Calculated properties

orthorhombic PtCd (space group #51) / r2SCAN / theoretical band gap: 0.0 eV
orthorhombic IrSiAs (space group #31) / r2SCAN / theoretical band gap: 0.0 eV
trigonal PtGaSe3 (space group #164) / HSE06 / theoretical band gap: 0.9 eV
CaPoO3 (space group R3c) / r2SCAN / theoretical band gap: 3.4 eV
orthorhombic NaOH·H2O (space group #61) / HSE06 / theoretical band gap: 6.2 eV
Tl3ScIn2Se6 (space group I4/mcm) / HSE06 / theoretical band gap: 1.3 eV
monoclinic Mo2Pt (space group #12) / r2SCAN / theoretical band gap: 0.0 eV
monoclinic Ni6V2O9 (space group #12) / HSE06 / theoretical band gap: 2.9 eV